First-principles data

| Crystal | Case | Functional | Remark | Result |
|---|---|---|---|---|
| gas-phase reaction [Hf(SH)4]2 → 2 Hf(SH)4 | - | ωB97M-V//PBE0-D3(BJ) | not checked against measurements | reaction enthalpy for dissociation at 298 K 142.3 kJ mol⁻¹; Gibbs free energy of reaction at 298 K and 1 bar 75 kJ mol⁻¹; Gibbs free energy of reaction at 500 K and 1 bar 30 kJ mol⁻¹; Gibbs free energy of reaction at 700 K and 1 bar -15 kJ mol⁻¹ |
| the gas-phase dissociation WBr⁻ → W + Br⁻ | - | ωB97M-V//ωB97X-D3(BJ) | not checked against measurements; includes a large, rough spin-orbit shift; a ground state's spin is unsure | dissociation energy at 0 K 2.10 eV |
| CH$_{2}$CH(ads) → CH$_{2}$C(ads) + H(ads) on Si-terminated C54-phase TiSi$_{2}$(111) | - | harmonic transition-state theory on optB88-vdW//rev-vdW-DF2 | the same calculation in rev-vdW-DF2 missed its lab check on barriers | log10 of the rate constant of the forward reaction in s⁻¹ at 200 °C 1.8; log10 of the rate constant of the forward reaction in s⁻¹ at 300 °C 3.8; log10 of the rate constant of the forward reaction in s⁻¹ at 400 °C 5.2; log10 of the reverse rate constant in s⁻¹ at 300 °C, per site at unit coverages 5.5 |
| inward migration of atomic nitrogen at the (111) surface of platinum | 2.1 N atoms per nm², from the lowest-energy adsorption site to the lowest-energy subsurface site at depth ≤ 2.15 Å | r2SCAN+rVV10 + harmonic transition-state theory on rescaled rev-vdW-DF2 geometries and vibrations | - | log₁₀ rate constant (s⁻¹) at 200 °C 3.5; log₁₀ rate constant (s⁻¹) at 300 °C 5.2; log₁₀ rate constant (s⁻¹) at 400 °C 6.3 |
| baddeleyite-type HfO$_{2}$ | Mg at the Hf position adjacent to Si at the Hf position, charge -2, C1 symmetry, local vibrational mode: the highest of 2, mainly a stretch of O-Si | RPBE at r2SCAN's lattice | its lab check passed, but had no case like this | ω$_{harm}$ 874 cm-1 |
| reaction InCl$_{3}$(PH$_{3}$)(g) + e⁻ → InCl$_{3}$⁻(g) + PH$_{3}$(g) | - | r2SCAN-D4//ωB97X-D3(BJ) | not checked against measurements | reaction threshold energy from thermochemistry at 0 K -1.82 eV |
| non-crystalline In-Ga oxide of metal composition In:Ga = 1:1 | O atom (bonded to 4 In; to 3 In without the defect; 2.98 Å from the defect) at an O vacancy holding one H (charge +1; as H on metal; the missing O was bonded to 1 In and 2 Ga; nearest metals Ga at 1.7 Å, In at 2.2 Å, Ga at 2.8 Å, In at 3.4 Å and Ga at 3.6 Å) | LAK on r2SCAN geometries | such values missed their lab check; a learned potential made the glass; includes a lasting rearrangement of the glass | C_Q (e²qQ/h) of ¹⁷O -3.28 MHz |
| α-cristobalite SiO$_{2}$(101) with 4.9 single Si-OH groups per nm² | reaction O-HfCl(OH)2* + H2O → O-Hf(OH)3* + HCl (co-reactant's ligand exchange; following O-H* + HfCl4 → O-HfCl3* + HCl and then O-HfCl3* + H2O → O-HfCl2(OH)* + HCl and then O-HfCl2(OH)* + H2O → O-HfCl(OH)2* + HCl; the grafted Hf is bonded to one O and one OH of the surface), lateral cell area of 1.63 nm² | transition-state theory on rev-vdW-DF2//r2SCAN+rVV10 | r2SCAN+rVV10 missed its lab check on barriers; the products lie above the transition state; the saddle may be that of another motion | log k (base 10, s⁻¹) referenced to the adsorbed state, T = 300 °C 7.2; log k (base 10, s⁻¹) referenced to the adsorbed state, T = 400 °C 8.0 |
| amorphous Al2O3 with 7.2 OH per nm² | reaction O-H* + MoO2Cl2 → O-MoO2Cl* + HCl at a full inhibitor layer of aniline (bound by aniline + OH* → C6H6N* + H2O; 4.5 per nm²), 1.11 nm² cell, gas at 10 Pa | transition-state theory on r2SCAN+rVV10 | not checked against measurements; an unconfirmed saddle; one patch of a glass that a learned potential made; the slab has a lower form; with estimated vibrations | log10 of the site-normalised net rate (s⁻¹) at 250 °C, parallel reactions not considered -15.9; log10 of the site-normalised net rate (s⁻¹) at 400 °C, parallel reactions not considered -12.4; log10 of the site-normalised net rate (s⁻¹) at 550 °C, parallel reactions not considered -10.1 |
| gaseous ZnCl2(PMe3) | name: dichloro(trimethylphosphine)zinc | ωB97M-V//ωB97X-D3(BJ) | - | E$_{cation}$(relaxed, weakly bound fragments) − E$_{cation}$(neutral geometry) -0.91 eV |
| gas-phase reaction InMe2Cl + H2O → InMeCl(OH) + CH4 | - | ωB97M-V//PBE0-D3(BJ) | not checked against measurements | reaction enthalpy at 298 K -49.6 kJ mol⁻¹; Gibbs free energy of reaction at 298 K and 1 bar -46 kJ mol⁻¹; Gibbs free energy of reaction at 500 K and 1 bar -44 kJ mol⁻¹; Gibbs free energy of reaction at 700 K and 1 bar -42 kJ mol⁻¹ |
| amorphous InGaZnO_x (In/Ga/Zn molar ratio 2/1/2) | 11 O atoms (those within 4 Å of the defect) at an O vacancy (charge +2; the missing O was bonded to 2 In and 1 Zn; nearest metals In at 2.3 Å, In at 2.4 Å, Zn at 2.8 Å, In at 2.8 Å and In at 3.1 Å) | DFT (r2SCAN) | not checked against measurements; a learned potential made the glass; without the cell's charged background, about 0.2 eV higher per unit of positive charge | average initial-state O 1s core-level binding energy shift relative to the same atoms in the defect-free structure 0.23 eV |
| self-trapped holes (a peroxide at charge +2) in amorphous In-Ga-Zn oxide (In:Ga:Zn = 2:1:3) | on atoms within a few Å of an O site at the top of the valence band, originally bonded to Zn at 1.89 Å, Zn at 1.92 Å, Zn at 1.96 Å, In at 2.11 Å, Fermi level at the conduction band minimum, against the perfect film | HISS | a learned potential made the glass; not checked against measurements, and a related check on crystals missed; one site in one model | E^f (q = +2) 3.22 eV |
| clean (010) face of orthorhombic NiSi (Pnma, shortest axis b) | surface Si atom (bonded to 4 Ni and Si, and to C of the adsorbate; 0.1 Å above the adsorbate-free surface's top heavy atom) beside intact adsorbed CO2, θ = 0.89 nm⁻² | r2SCAN+rVV10 | the thin slab distorts; the surface is metastable, as it has a lower form | shortest Si–Ni bond length 2.26 Å; largest bond length d(Si–Ni) 2.44 Å; Si-Si bond distance 2.54 Å; Si–C bond length to the adsorbate 1.97 Å |
| gaseous SiClBr2 | name: dibromochlorosilyl radical | ωB97M-V//ωB97X-D3(BJ) | - | bromine 4p content of the orbital containing the added electron in the relaxed negative ion 31 %; silicon 3s content of the orbital containing the added electron in the relaxed negative ion 29 %; silicon 3p content of the orbital containing the added electron in the relaxed negative ion 26 %; chlorine 3p content of the orbital containing the added electron in the relaxed negative ion 10 %; √⟨r²⟩ of the excess-electron orbital at the anion's equilibrium structure 2.1 Å |
| polar dissociation of an isolated GaH(NH$_{2}$) molecule to GaH⁺ and NH$_{2}$⁻ by electron impact | - | r2SCAN-D4//ωB97X-D3(BJ) | not checked against measurements | reaction threshold energy from thermochemistry at 0 K 10.09 eV |